{"formula": "SiGe5N8", "sg": "Pm", "case": "+0.75% biaxial strain in the (001) plane", "xc": "LDA", "orientationally averaged effective hole mass (harmonic average) [m_0]": 1.271}
{"formula": "orthorhombic Al3B5N8", "sg": "Pmm2, #25", "xc": "LDA", "remark": "doubtful", "orientationally averaged effective hole mass (harmonic average) [m_0]": 1.126}
{"formula": "GaAlPSb", "sg": "I212121", "case": "+5.4% shear strain between [100] and [001]", "xc": "WC", "remark": "doubtful: the gap is so narrow that the bands may be inverted", "orientationally averaged effective hole mass (harmonic average) [m_0]": 0.127}
{"formula": "trigonal MoSeTe", "sg": "P-3m1, #164", "case": "biaxially strained by +2.4% in the (0001) plane", "xc": "LDA", "orientationally averaged effective hole mass (harmonic average) [m_0]": 0.879}
{"formula": "monoclinic ordered In0.25Ga0.25Al0.5N", "sg": "Cm, #8", "case": "biaxially strained by +1% in the (001) plane", "xc": "PBEsol", "orientationally averaged effective hole mass (harmonic average) [m_0]": 0.764, "strain energy per atom [meV per atom]": 2.216, "average in-plane stress (σxx + σyy)/2 (tensile > 0) [GPa]": 3.074}
{"formula": "orthorhombic MgSnSiO5", "sg": "Amm2, #38", "case": "uniaxial strain ε = +1.6% along [001]", "xc": "r²SCAN+SOC", "orientationally averaged effective hole mass (harmonic average) [m_0]": 2.773, "strain energy per atom [meV per atom]": 1.865, "uniaxial normal stress (compression negative) [GPa]": 3.338}
{"formula": "tetragonal BaPbZr2O6", "sg": "P4/mmm, #123", "xc": "PBEsol", "remark": "doubtful", "orientationally averaged effective hole mass (harmonic average) [m_0]": 1.516}
{"formula": "Ga2AlPAs2", "sg": "Imm2", "case": "+1% biaxial strain in the (001) plane", "xc": "RPBE", "orientationally averaged effective hole mass (harmonic average) [m_0]": 0.156, "strain energy per atom [meV per atom]": 1.593, "average in-plane stress (σxx + σyy)/2 (tensile > 0) [GPa]": 1.074}
{"formula": "cubic ordered AlSb0.25As0.75", "sg": "P-43m, #215", "case": "uniaxial strain ε = +3% along [001]", "xc": "PBEsol+D3(BJ)", "orientationally averaged effective hole mass (harmonic average) [m_0]": 0.199, "strain energy per atom [meV per atom]": 4.498, "uniaxial normal stress (compression negative) [GPa]": 2.111}
{"formula": "monoclinic Sn2O3 (tin sesquioxide)", "sg": "P2_1/c, #14", "xc": "PBEsol", "orientationally averaged effective hole mass (harmonic average) [m_0]": 1.576}
{"formula": "orthorhombic MgSnO2", "sg": "Imma, #74", "case": "uniaxial strain ε = -3.6% along [010]", "xc": "PBE+D3(BJ)", "remark": "doubtful", "orientationally averaged effective hole mass (harmonic average) [m_0]": 0.635}
{"formula": "trigonal ordered In0.625Ga0.375Se0.75S0.25", "sg": "P3m1, #156", "xc": "PBE+D3(BJ)", "orientationally averaged effective hole mass (harmonic average) [m_0]": 0.202}